When atomic O adsorbed on fluorinated wurtzite ZnO(10-10), with 11.9 F per nm² (coverage 0.75 per nm²) is calculated with r2SCAN+rVV10 (remark: the surface is metastable, as it has a lower form; a bond of the surface opens), the shortest O_ads–Zn_surf bond distance is 1.98 Å and the shortest adsorbate O–surface O bond length is 1.51 Å.